Task: estimate the r²SCAN result for Ti6AgAu in Pm-3.
Answer: average volume per atom 17 Å³/atom